Calculations on Al2Pd6Pt3Ni5 [C2, monoclinic] with DFT (r2SCAN) yield an average bond length from Pt to its 12 closest atoms of 2.686 Å and an average bond length from Ni to its 12 closest atoms of 2.671 Å.

With HISS, we obtain for a (001) slab of Zn2Ca3Si4 [C2/m, monoclinic] (16.2 Å film) (remark: doubtful: it includes the strain energy of another functional's geometry) a surface energy γ of 1.2 J/m².

With DFT (PBEsol), we obtain for the (001) surface of SnGe2 [I41/amd] (13.5 Å film, hydrogen-capped) a calculated minimum direct band gap of 0.183 eV.

Calculations on SnTiPbBaO6 [Pmmm, orthorhombic] with DFT (r2SCAN) yield an elastic-constant Debye temperature T_D of 499.4 K.